Computed values

Ga4P2AsSb (11-20) in R3m, 10.2-Å-thick slab | r2SCAN+D3(BJ) (remark: doubtful: it includes the strain energy of another functional's geometry) | γ_surf: 0.8 J/m²
ordered InP0.8As0.2 (100) in Imm2, 8.5-Å-thick slab | GGA-PBE | γ_surf: 0.5 J/m²
CdO in F-43m, (110) surface, 10.8 Å film | MACE-MPA-0 (machine-learned potential) | γ_surf: 0.7 J/m² [experiment: CdO (Fm-3m): mean surface energy = 0.5 J/m² (rough surface enthalpy from heat of dissolution of powder, heat of solution calorimetry)]
ordered Zr0.5Ti0.5N (010) in Pmmn, 8.8-Å-thick slab | SevenNet-0 (machine-learned potential) | γ_surf: 1.2 J/m²
Fe-Co-Ni compound Fe2CoNi in Cmcm, (001) surface plane, 4.1-Å-thick slab | GGA-PBEsol (remark: doubtful: it includes the strain energy of another functional's geometry) | γ_surf: 2.3 J/m²
cubic Ag2O (111) in Pn-3m, 5.4-Å-thick slab | PBE+D4 (remark: doubtful: it includes the strain energy of another functional's geometry) | γ_surf: 0.7 J/m²
Mg-In compound Mg5In in P-62m, (10-10) surface plane, 9.6-Å-thick slab | PET-OMAD-S (machine-learned potential) | γ_surf: 0.7 J/m²
PtPdMg2 in C2/m, (010) surface, 9.0 Å film | GGA-PBE | γ_surf: 1.0 J/m²